DFT results

1. P2* on Si-terminated IrSi(011) (setting with b < a < c): RPBE//rev-vdW-DF2 (remark: the same calculation in rev-vdW-DF2 missed its lab check) energy of formation from PH3(g) and H2(g) -1.40 eV
2. the reaction CH3CCH* + O* → CH2CCH* + OH* on Mo(110): harmonic transition-state theory on RPBE//rev-vdW-DF2 lg(kf/s⁻¹) at 200 °C, site-normalised, unit coverages -5.4, lg(kf/s⁻¹) at 300 °C, site-normalised, unit coverages -2.3, lg(kf/s⁻¹) at 400 °C, site-normalised, unit coverages 0.0, log10(k_rev/s⁻¹) at 300 °C, per site at unit coverages 9.2
3. star-C4 adsorbed on Ru(10-15), star-C4: three bare carbon atoms around a fourth: rev-vdW-DF2 shortest C–Ru bond length between adsorbate and surface 1.94 Å, longest C–C bond in the adsorbed species 1.50 Å
4. free-standing (0001)-cut membrane of corundum-structured Al2O3 (R-3c) comprising 5 cationic layers, indexed on a 4.8 × 4.8 × 13.0 Å cell, bare: one-shot HSE06 on r²SCAN+rVV10 orbitals and geometries (remark: this method missed its lab check; the k-mesh can miss a band edge) ionization energy from the bulk VBM averaged over both surfaces 7.62 eV
5. hydroxylated α-cristobalite SiO2(101) (single silanols, 4.9 OH/nm²), Ge atom (bonded to 2 H, and to O of the surface) of intact adsorbed GeH2, coverage 0.61 per nm²: r²SCAN ΔSCF on r²SCAN+rVV10 geometries (remark: not checked against measurements; a 3p hole stands in for the 3d one; at best metastable, as a reacted form is lower) ΔBE(Ge 3d5/2) vs. gas-phase GeH2 (reference Ge bonded to 2 H) -1.79 eV, Ge 3d5/2 CLS in the initial-state approximation, relative to Ge bonded to 2 H in an isolated GeH2 molecule -0.38 eV, final-state component ΔE_final of the Ge 3d5/2 shift from Ge bonded to 2 H in GeH2 gas -1.41 eV
6. SiCl4 adsorbed on Si(111), with one OH on each top Si atom, coverage 0.87 per nm², intact: r²SCAN+rVV10 (remark: an idealized termination) closest H···Cl hydrogen-bonding contact, surface O-H as donor 2.54 Å, largest change in Si–Cl bond distance upon adsorption 0.005 Å
7. the gas-phase reaction [NbH5]2 → 2 NbH5: a collision-limit estimate on ωB97M(2)//PBE0-D3(BJ) (remark: not checked against measurements) log10 k∞ (s⁻¹), upper bound, 200 °C -14.1, log10 k∞ (s⁻¹), upper bound, 300 °C -8.3, log10 k∞ (s⁻¹), upper bound, 400 °C -4.3
8. wurtzite Al0.75Sc0.25N with Gd on 2.08% of the cation sites, stress-free, one quasi-random Al35Sc12GdN48 cell: r²SCAN+rVV10 effective coordination number of N 3.8, mean bond distance of N to its bonded neighbours 1.935 Å
9. clean copper (111) surface, ordered monolayer of the carboxylic acid C7H5F9O2 (R-COOH → RCOO* + ½ H2, R = 1H,1H,2H,2H-perfluorohexyl): BEEF-vdW on rev-vdW-DF2 geometries (remark: not checked against measurements; a small difference, which magnifies errors) grafting energy per additional molecule between grafting densities of 2.60 and 3.04 nm⁻² (negative = favourable) -1.6 eV, grafting energy per additional molecule between grafting densities of 3.04 and 3.64 nm⁻² (negative = favourable) -1.1 eV
10. RuAl in Pm-3m, suspended 0.44 nm diameter [111]-oriented nanowire, 6 atoms per repeat, as Al3Ru3, 300 K, current along the wire: RPBE on rescaled r²SCAN geometries (remark: not checked against measurements) ballistic-limit conductance (chemical potential shift Δμ = -0.2 eV) 3.73 G₀, ballistic-limit conductance (chemical potential shift Δμ = -0.1 eV) 2.36 G₀, ballistic-limit conductance (chemical potential shift Δμ = +0.1 eV) 1.46 G₀, ballistic-limit conductance (chemical potential shift Δμ = +0.2 eV) 1.88 G₀
11. polar orthorhombic (Pca21) HfO2 with Ce on 12.5% of the cation sites, with the dopants filling adjacent cation planes in turn, normal to the polar phase's b axis, stress-free, Hf28Ce4O64 cell: LDA one third of the trace of the static dielectric tensor at fixed strain 24.5, κ along the long axis a (static, fixed strain) 21.1, static dielectric constant along b at fixed strain 25.9, static relative permittivity εr along the polar c-axis at constant strain 26.4
12. coherent epitaxial Re film on Os(0001): r²SCAN+rVV10 (remark: this method missed its lab check on wetting) layer 1 addition energy per atom, relative to the equilibrium bulk metal (negative: wets) -0.15 eV, formation energy per atom of monolayer 2 relative to the unstrained bulk metal -0.06 eV, formation energy per atom of monolayer 3 relative to the unstrained bulk metal -0.07 eV, formation energy of the first monolayer per unit area, from the bulk metal and the bare substrate -0.37 J/m^2, energy released per atom on forming the first monolayer from free gas-phase atoms (positive if exothermic) 8.11 eV, first-monolayer subsurface energy relative to the surface overlayer, per atom (negative if burial is favoured) -0.26 eV
13. amorphous-phase InGaZnO4, H that isn't a hydroxyl's at an O vacancy holding two H (charge +1; with a neutral H atom or a hole on O): LAK on r²SCAN geometries (remark: not checked against measurements; a learned potential made the glass; such forms are almost never the stable ones; some sites aren't minima in HSE06; most sites ionize in HSE06) average isotropic ¹H HFCC for 10 sites 481 MHz, ¹H isotropic hyperfine coupling a_iso (lowest of 10 sites) 4 MHz, isotropic part of the ¹H hyperfine tensor (highest value among 10 sites) 854 MHz, 1σ width of the distribution of ¹H isotropic hyperfine couplings over 10 sites 313 MHz, isotropic ¹H hyperfine coupling (mean over the 4 sites where it's bonded to 1 In and 1 Zn) 520 MHz, isotropic ¹H hyperfine coupling (mean over the 4 sites where it's bonded to 2 Zn) 501 MHz
14. surface step Mo(OH)(ads) → Mo(ads) + OH(ads) on Mo3Si(110) with Si termination: rev-vdW-DF2 Mo-O bond length in the transition state (breaking bond) 3.62 Å, modulus of the imaginary harmonic frequency of the transition structure on a rigid slab 85 cm^-1, q_ads(TS), net Bader charge -0.65 e, E_ZPE(TS) − E_ZPE(IS) 0.02 eV
15. the aqueous cleavage of the Ge-Ge bond of Ge(GeH3)3-GeH3 (a cluster model of germanium) by OH⁻, 3 further explicit waters, etchant at 1 mol/L, direct path with no adduct: ωB97M-V/SMD//B3LYP-D4 (remark: this method missed its lab check) Gibbs free energy of association of the separated reactants into the reactant complex at 25 °C 28.0 kJ/mol, free-energy barrier from the infinitely separated reactants to the first TS at 25 °C (Ge–O bond formation, Ge–Ge bond rupture and H transfer) 95.4 kJ/mol, ΔG of the intermediate vs. separated reactants (bond broken, new group bound to the center, 25 °C) 92.8 kJ/mol, G(TS2) − G(separated reactants) for H transfer at 25 °C 121.6 kJ/mol, free energy of the product complex with respect to the isolated reactants at 25 °C 45.6 kJ/mol
16. 4H-SiC(0001), with one H on each top Si atom, after adsorbing 12.2 H per nm², 0.98 nm² cell: HSE06//r²SCAN+rVV10 (remark: a rebuilt layer, which a real surface needn't reach; on the hexagonally stacked one of this polytype's two terraces; r2SCAN+rVV10 missed its lab check on level shifts) valence band maximum of the slab's upper half relative to vacuum -6.54 eV, CBM of the slab's upper half vs. vacuum -2.81 eV